rhodium thermal ALD on a Rh(111) substrate with [Rh(hfac)(CO)2] as precursor and HI and H2 as first and second co-reactants, doses: 10 Pa for 2 s then 100 Pa for 10 s then 100 Pa for 10 s, with 5 s purges, hfac: hexafluoroacetylacetonate
functional: a mean-field microkinetic model on r2SCAN+rVV10//rev-vdW-DF2 (worse than guessing on published processes)
remark: this model missed its lab check; the model has no sink for the precursor's carbon, so any that stays limits growth; the slab's lower magnetic state isn't used; self-limited growth
net Rh growth per cycle at 200 °C: 1.5 atoms/nm²
net Rh growth per cycle at 300 °C: 3.9 atoms/nm²
net Rh growth per cycle at 400 °C: 3.6 atoms/nm²